Within r2SCAN+rVV10, PdTeSe [P3m1, #156] is found to have a closest Pd–Se contact distance of 2.59 Å and a closest Pd–Te contact distance of 2.66 Å.
Within DFT (r2SCAN), IrInSrO6 [P-31c, #163] is found to have a Sr-4d N(E_F) per eV per Sr atom of 0.061, an In-5s N(E_F) per eV per In atom of 0.016, an In-5p N(E_F) per eV per In atom of 0.047, an Ir-5d N(E_F) per eV per Ir atom of 1.52 and an O-2p N(E_F) per eV per O atom of 0.46.